formula & symmetry & case & method & remark & result \\
\hline
polar orthorhombic (Pca21) HfO2 with Y on 6.25% of the cation sites and V on 6.25% of the cation sites & - & stress-free, one quasi-random Hf28Y2V2O64 cell, lowest unconstrained path found for polarization reversal in 32 formula units & r2SCAN+rVV10 & not checked against measurements; the saddle is unconfirmed & ferroelectric switching barrier 15.0 meV per formula unit \\
RhSi & P2₁3, #198 & B20 structure, (001)[100] shear, other stresses relaxed & DFT (r2SCAN) & - & G (small strain) 103 GPa \\
ZrB2 & P6/mmm & La on Zr's site, rich limits set by the pure elements or spontaneous vacancies, ignoring other compounds & PBEsol on r2SCAN geometries & not checked against measurements; may not be converged with the cell's size & solution energy of La under Zr-rich conditions, relative to bulk La 4.26 eV; solution energy of La under B-rich conditions, relative to bulk La 1.01 eV \\
wurtzite AlN & P63mc & Hf on Al's site next to Hf on Al's site, charge +1, spin 1/2, about Cs symmetry, nucleus: Al with 4 N at 1.88 to 1.89 Å, 3.19 Å from the atom with the most spin, mean of 2 alike & hybrid DFT (HSE06) & - & ²⁷Al C_Q 2.56 MHz; EFG asymmetry parameter η 0.08; integrated spin magnetization in the atom's Voronoi volume 0.004 electrons; s contribution to the site's PAW-sphere spin magnetisation 0.002 electrons; p-orbital spin population in the atom's PAW sphere 0.002 electrons \\
α-GaN & - & (Mg_Ga–B_Ga) defect complex, charge 0, spin 1/2, about C1 symmetry, nucleus: Ga with 4 N at 1.92 to 1.94 Å, 1.93 Å from the atom with the most spin & DD-PBE0 on HSE06 geometries & the isotropic part lacks core polarization & gallium-69 contact hyperfine constant -101 MHz; b(⁶⁹Ga) (axial hf term, A∥ = a + 2b) -1.15 MHz \\
bare InP(110) surface & - & neutral Ge atom on In's site, A = 1.47 nm² per surface cell & HSE06-D3(BJ)//r2SCAN+rVV10 & r2SCAN+rVV10 missed its lab check; may include the trapping of the dopant's carrier & E_seg (layer 6 → top layer), negative if favorable -0.80 eV; 6th-to-2nd-layer segregation energy, negative when segregation is favoured -0.30 eV; segregation energy, 6th atomic layer → 3rd atomic layer (negative = favourable) -0.09 eV; E_seg, 6th → 4th layer (negative if favorable) -0.01 eV \\
an O vacancy holding one H in amorphous In-Ga-Zn oxide (In:Ga:Zn = 3:2:1) & - & - & HSE06 (relaxed in HSE06) & a learned potential made the glass; not checked against measurements; in r2SCAN it would probably ionise first at some sites & site-to-site standard deviation of the minimum single-hop barrier from metal-bound H to a hydroxyl, q = +1 0.31 eV \\
the aqueous reaction H2O2 + GeF(OH)(SiH3)2 → H2O + GeF(OH)(SiH3)(OSiH3) & - & undissociated molecules at 1 mol/L in pure water, no explicit solvent & PBE0-D3(BJ)/SMD//B3LYP-D4 & checked against only a few measurements & Δ_rG(25 °C) -433.5 kJ mol⁻¹ \\
rutile GeO₂ & - & Nb–vacancy pair moving on the Ge sublattice, path: the lowest for long-range travel along one line, charge -3 & DFT (r2SCAN) & a rival form or path lies close; not checked against measurements & volume of migration, defined as +∂E_m/∂p 7.7 Å^3; dE_m/dε for in-plane biaxial strain, (001) plane (ε > 0 in tension) -169 meV/%; lowest (signed) strain coefficient of the migration energy among orientations, under uniaxial tension along [100] -62 meV/%; max. dE_m/dε over orientations (uniaxial stress ∥ [100], tensile ε > 0) -28 meV/% \\
In-O bond-breaking step in wet etching of In₂O₃ (modeled by the In(OH)₂(H₂O)-OIn(OH)₂(H₂O) cluster) by liquid water & - & neat H₂O, hydrolytic route, 3 added explicit H₂O & ωB97M-V/SMD//B3LYP-D4 & this method missed its lab check; the metal has fewer neighbors than in many solids, so may react far more easily than its film; the metal may hold too few waters; ωB97M-V's barriers on metals are below measured ones; forms with a further bridge, which can be much lower, were left out & overall free-energy barrier ΔG‡ (25 °C, largest climb from the reactants or any earlier minimum) 31.7 kJ mol⁻¹; base-10 logarithm of the per-bond Eyring rate (s⁻¹) in neat water at 25 °C 7.2 \\
single Fe impurity atom in fluorosilicate glass (FSG) (SiOF) with 7% F & - & charge -1, Fermi level at the gap centre, ⟨lowest-energy site⟩ averaged over the simulation cells & PBEsol on r2SCAN geometries & not checked against measurements; the glass is a bond-switching model & E_sol (ref. bulk Fe) 6.05 eV; formation energy with μ_Fe set to the energy of an isolated Fe atom 0.39 eV \\
single Rh adatom at a close-packed step of Ag(100) & - & - & RPBE & the adatom is metastable, as it's lower once it enters or rearranges the surface & E_step − E_terrace (adatom at the lower step edge) -0.318 eV \\
Cu₃Al & Pmmn, #59 & freestanding 1.16 nm thick membrane with (010) surface orientation, made, 9 atomic planes, both surfaces terminated by mixed Al-Cu layers, b longer than a, at 300 K, conduction along [100] & PBEsol on rescaled r2SCAN geometries & not checked against measurements & ballistic electrical conductance per unit transverse length 13.8 G₀/nm; ballistic conductance per unit area 0.925 ×10¹⁵ S/m²; ballistic G/A as a fraction of the bulk value 0.876; ratio of electrical conductivity to that of the bulk for a common constant relaxation time 0.928 \\
decomposition of surface-bound CH₃CH₂I to surface-bound CH₃CHI and H on Ir(111) with 2.9 coadsorbed CH₂CHCH₂ per nm² & - & in-plane cell area 1.03 nm² & harmonic transition-state theory on optB88-vdW//rev-vdW-DF2 & the same calculation in rev-vdW-DF2 missed its lab check on clean surfaces' barriers; the layer rearranges into a higher form than its reference, and a lower one may exist; any barrier to entering the layer is left out & log10 γ (reaction probability per gas-phase collision with the surface, no blocking by the layer, 300 °C) -6.7 \\
amorphous In-Zn oxide (In:Zn = 5:1) & - & In atom (bonded to 5 O; 3.90 Å from the defect) at an O vacancy holding two H (charge 0; as two H on metals; the missing O was bonded to 3 In; nearest metals In at 2.0 Å, In at 2.1 Å, In at 2.2 Å, In at 3.3 Å and Zn at 3.3 Å) & LAK on r2SCAN geometries & such values missed their lab check, which had only other elements; a learned potential made the glass & ¹¹⁵In C_Q 237 MHz \\
fluorinated MgO(111), with 13.1 F per nm² & - & top Mg atom (originally bonded to 3 O and 3 F) carrying 2 CH3 (the surface has 2 F fewer), surface area of 1.22 nm² per cell & r2SCAN+rVV10 & - & atomic charge of Mg from Bader analysis 1.74 e; total Bader charge of the ligands -1.62 e; outward displacement of the Mg atom 0.06 Å; shortest surface bond of the Mg atom 2.00 Å; CN of Mg to the surface (remaining bonds, excluding ligands) 4 \\